Task: estimate the BLYP result for C substituting for N (site 2 of 4) in HfZr7N8 (P-6m2) (12.5% C).
Answer: density of states within about 0.4 eV of the Fermi level 0.272 states/eV per atom

Task: estimate the r2SCAN-L result for Pd2Sn (P-62m).
Answer: density of states within about 0.4 eV of the Fermi level 0.291 states/eV per atom

Task: estimate the r2SCAN+SOC result for A15 Mo3Ge.
Answer: density of states within about 0.4 eV of the Fermi level 0.482 states/eV per atom

Q: What does r²SCAN give for a neutral nickel antisite on the copper site (next to 11 Cu and 1 Ni) in CoNi2Cu5 (Pm) (calculated in a cell of 32 atoms)?
A: The density of states within about 0.4 eV of the Fermi level is 0.686 states/eV per atom, the spin polarisation near the Fermi level is -49.08 %, the net spin moment of the cell is 11.71 μB and the largest spin moment on one atom is 2.029 μB.